- thermal ALD of ScSi on Sc/Si-terminated ScSi(010) (axes c < a < b) from ScCp3, then SiH3Cl, doses: 10 Pa for 2 s then 100 Pa for 10 s, with 5 s purges: a mean-field microkinetic model on optB88-vdW//rev-vdW-DF2 (worse than guessing on published processes) (remark: this model missed its lab check; the model has no silicide that is richer in Si; the precursor already loosens a ligand as it lands; the model has no sink for the precursor's carbon, so any that stays limits growth; no growth of ScSi; that may be false, as this functional puts deposition too far uphill) net Sc GPC at 100 °C 0.00 atoms/nm²
- V_O + Cl near the HfSiO4/Si(001) interface, d = 0.4 Å from interface 1 (upper Si(001)/a-HfSiO4 interface) into amorphous HfSiO4: HISS (remark: one site in one model; not checked against measurements) ΔE_pass (molecular Cl2 reference, EF at Si midgap, negative if exothermic) -1.43 eV, energy change on passivation by HCl, giving off 1/2 H2, with the Fermi level at the centre of the silicon band gap (negative if energy is released) -0.41 eV
- ZnO, Ag_{Zn}–Na_{Zn} complex, charge state 0, Cs symmetry: HSE06 at r2SCAN's lattice interatomic distance d_Na–O from the defect Na, averaged over 4 adjacent O atoms 2.188 Å
- orthorhombic Pmc2₁ MgZnO2 with Ga at 2.6×10²¹ cm⁻³ on 12.5% of Mg sites, non-SOC calculation, ordered alloy host at its undoped r2SCAN lattice constants, periodic neutral impurity array: HSE06 on r2SCAN geometries (remark: not checked against measurements) EF relative to the CB edge (undoped host, rigid bands, equal number of added electrons) 1.589 eV, DOS at the Fermi level in the rigid-band approximation (undoped host, same electron density) 3.3e+21 per eV per cm³
- amorphous In-Ga-O with In:Ga = 1:5, O atom (bonded to 3 Ga; 3.31 Å from the defect) at interstitial H (charge +1; as a hydroxyl; nearest metals Ga at 2.5 Å, Ga at 2.6 Å, In at 2.7 Å, Ga at 3.2 Å and Ga at 3.4 Å): LAK on r2SCAN geometries (remark: such values missed their lab check; a learned potential made the glass; includes a lasting rearrangement of the glass) ¹⁷O quadrupolar coupling constant C_Q 6.17 MHz
- interstitial H near the interface of SiO2 on relaxed Si0.25Ge0.75(001), 8.6 Å into the Si0.25Ge0.75 from interface 1, bonded to 1 Ge + 1 Si at charge +1, bonded to 1 Si at charge -1: hybrid DFT (HSE06) (remark: one site in one model) M_tot (spin) for charge state +1 0.00 μB, length of the shortest bond formed by the H atom, with Si, charge state +1 1.568 Å, q_IAO(H), charge state +1 -0.12 e
- an O vacancy with added H near the interface of amorphous Al2O3 on amorphous SiO2, 2.1 Å into the amorphous Al2O3 from interface 1: DFT (r2SCAN) (remark: one site in one model; a metastable level in HSE06; the glass itself may hold the carrier; the passivant doesn't stay bonded at the defect; its depth differs with its charge; the same calculation in HSE06 missed its lab check) (+2/+1) charge transition level above the a-Al2O3 VBM 0.01 eV
- amorphous In-Ga-O with In:Ga = 1:1, O atom (of a hydroxyl; neighbours Ga at 1.92 Å (which has 4 O), In at 2.15 Å (4 O); H at 0.987 Å; 0.99 Å from the defect) at an O vacancy holding two H (charge +2; as one H on metal and a hydroxyl; the missing O was bonded to 3 In and 1 Ga; nearest metals In at 2.0 Å, In at 2.2 Å, Ga at 2.4 Å, In at 2.8 Å and In at 3.8 Å): DFT (r2SCAN) (remark: not checked against measurements; a learned potential made the glass; without the cell's charged background, about 0.2 eV higher per unit of positive charge; with the core hole its sign may differ) initial-state O 1s core-level binding energy shift relative to the O average in the defect-free film 1.06 eV, initial-state oxygen 1s core-electron binding energy minus that of the same atom without the defect 0.92 eV
- amorphous-phase AlN, reaction Al-N + H2S → Al-SH + H-N of one molecule with one Al-N bond, for one representative 1.87 Å Al–N bond, attacked Al coordinated by 4 N, leaving N by 3 Al, at 110° and 114° to the breaking bond: r2SCAN+rVV10 (remark: this method missed its lab check on reaction energies; a learned potential made the glass; other bonds change too; the search is unsure in glasses with a metal; the molecule falls apart with no barrier; the attacked bond doesn't fully break) G(products) − G(reactants) at 25 °C with each gas at 1 bar 4.24 eV, G(products) − G(reactants) at 400 °C with each gas at 1 bar 4.93 eV, G(products) − G(reactants) at 900 °C with each gas at 1 bar 5.82 eV
- homogeneous gas reaction in which RuHF4 and BH3 swap ligands to yield RuH2F3 and BH2F: PW6B95-D3(BJ)//ωB97X-D3(BJ) (ωB97X-V for some structures) (remark: not checked against measurements; a lower saddle may exist) quartet-path TS enthalpy at 298 K, elementary step 2 of 2, from separated reactants -40.4 kJ mol⁻¹
- a shorted capacitor of polar (Pca21) Hf0.5Zr0.5O2 (001) between Ta-ended TaN(111) electrodes, 8 cation planes thick, ordered alloy, rock-salt TaN strained to fit the film, abrupt single-domain model, polarization counted from cubic fluorite, with 1/2 O removed and 1/2 N added for each outermost cation at its top interface, polarized away from the top interface: PBEsol with a finer k-mesh on r2SCAN+rVV10 geometries (remark: not checked against measurements; an electrode reconstructed; an electrode reconstructed in the reference capacitor; includes any change in the interface's reconstruction) energy change from the stoichiometric interface (relative to O2 and N2 at 0 K, uncorrected) 0.79 eV per O replaced
- Ir [Fm-3m], Cd on Ir's site: RPBE on r2SCAN geometries (remark: not checked against measurements) E_sol(Cd) vs. bulk Cd 1.14 eV
- near-interface oxygen vacancy in a-La2O3/a-HfO2, 5.7 Å into the amorphous La2O3 from interface 1, total charge +1, reaction: H in the O vacancy → the vacancy + H on a nearby anion: HISS (remark: one path at one site in one model; not checked against measurements) forward energy barrier 2.44 eV, Ea,rev 0.53 eV, total-energy change from initial to final state 1.92 eV
- reaction Ni(acac)2(g) + SiCl4(g) + 5 H2(g) → NiSi(s) + 2 CH2CHCHCCH2(g) + 4 HCl(g) + 4 H2O(g), acac: acetylacetonate: CCSD(T) with measured sublimation enthalpies and rev-vdW-DF2's formation energy of the solid change in enthalpy on reaction, ΔH, at 298 K 4.81 eV
- amorphous GeSe, reaction Ge-Se + H2 → Ge-H + H-Se of one molecule with one Ge-Se bond, at one 2.4 Å bond picked as typical, with the attacked Ge bonded to 2 Se and 2 Ge, and the leaving Se to 2 Ge at an angle of 96° to the bond: r2SCAN on r2SCAN+rVV10 geometries (remark: not checked against measurements; a learned potential made the glass) pre-reactive complex energy relative to the separated reactants (free molecule and empty glass) 0.16 eV
- OH-terminated amorphous SiO2 (4.1 OH nm⁻²), reaction O-H* + SiH3Cl → O-SiH3* + HCl (first ligand exchange), cell area 1.45 nm²: transition-state theory on HSE06-D3(BJ)//r2SCAN+rVV10 with a ωB97M-V cluster correction (remark: r2SCAN+rVV10 missed its lab check on barriers; one patch of a glass that a learned potential made) log10 of the rate constant (s⁻¹) for reaction from the adsorbed state at 300 °C 1.4, log10 of the rate constant (s⁻¹) for reaction from the adsorbed state at 400 °C 2.8